Calculated properties

ordered Mo$_{0.5}$W$_{2.5}$FeS$_4$ in P1; HSE06 (remark: doubtful: it includes the strain energy of another functional's geometry); excess enthalpy over a mechanical mixture of P-1 Mo$_3$FeS$_4$ and P-1 W$_3$FeS$_4$ -5.079 meV/atom